formula; case; method; remark; substitution energy of C for Si (C referenced to gas-phase CH₄ minus 2 H₂, Si to solid Si) [eV]; segregation energy relative to the equivalent site 4.4 Å below the surface (negative if this site is favored) [eV]
substitutional C at a top-layer Si site of the Si-terminated C54-TiSi₂(111) surface; cell edges a₀ < b₀ < c₀, C sits off the site in the optimized structure; rev-vdW-DF2; "this method missed its lab check on pure metals; the clean surface is partly reconstructed"; 2.26; -1.60